First-principles data

With DFT-r2SCAN, we obtain for a Mo atom occupying an In lattice site (MoIn) in cubic InP (space group F-43m) (charge +1, 2 unpaired electrons) a distance from Mo to P (the 4 nearest P) of 2.39 Å and a stretching force constant between Mo and P (the 4 nearest P) of 8.1 eV/Å².